Sr2Sb2O2S3(20-1) surface [C2/m], S termination above Sb, from the bulk band edges by HSE06 → ionization potential (IP) 4.7 eV
Ba2LaTaO6(010) surface [P2_1/c], O termination above O and Ba2LaTaO2, from the bulk band edges by r2SCAN → ionization potential (IP) 5.7 eV
pseudocubic Si3P4(110) surface [P-43m], SiP2 termination above P, from the bulk band edges by r2SCAN → ionization potential (IP) 5.7 eV
α-sodium hexafluoroarsenate(01-12) surface, F termination above 2 F, from the bulk band edges by HSE06 → ionization potential (IP) 11.7 eV
ScSb3Te6 [R-3m], (0001) surface, ending in Te over 3 Te, from the bulk band edges by HSE06 → ionization potential (IP) 5.3 eV
AgCuInGaTe4 [I-4], (101) surface, ending in Te over Ga, from the bulk band edges by r2SCAN+rVV10 → ionization potential (IP) 5.0 eV
Ba3Y2WO9(01-11) surface [P-3m1], Y2WO6 termination above O, from the bulk band edges by HSE06 → ionization potential (IP) 5.5 eV
NaCaMn2(HPO4)2(PO4) [C2/c], (110) surface, ending in O over O and MnH2O, from the bulk band edges by HSE06 → ionization potential (IP) 7.1 eV
CdZnSe2 [Pmn21], (110) surface, ending in CdZnSe2 over CdZnSe2, from the bulk band edges by r2SCAN+rVV10 → ionization potential (IP) 5.9 eV
Sr2VO(PO4)2(010) surface [Cc], 2 O termination above Sr and P, from the bulk band edges by HSE06 → ionization potential (IP) 6.8 eV
Y3AgO6(01-1) surface [P-1], a half-occupied layer of AgO2 termination above Y, from the bulk band edges by HSE06 → ionization potential (IP) 6.7 eV
fergusonite terbium niobate(11-1) surface, O termination above Tb, from the bulk band edges by r2SCAN (remark: 4f levels left out) → ionization potential (IP) 5.9 eV